At the HISS level, the C(i)–Al(Si) pair in silicon (total magnetization (μB): 1 for q = 0, 0 for q = -1, metastable minimum for q = 0) (remark: such values missed their lab check) shows an E_rel (q = 0, from the q = -1 geometry) of 0.13 eV, a Huang–Rhys factor on the q = 0 potential energy surface, starting from the q = -1 structure of 3.9, an effective vibrational energy ħΩ of the charge 0 state along the 0/-1 configuration coordinate of 34 meV, an E_rel (q = -1, from the q = 0 geometry) of 0.13 eV, a Huang–Rhys factor on the q = -1 potential energy surface, starting from the q = 0 structure of 3.8 and an effective vibrational energy ħΩ of the charge -1 state along the 0/-1 configuration coordinate of 35 meV.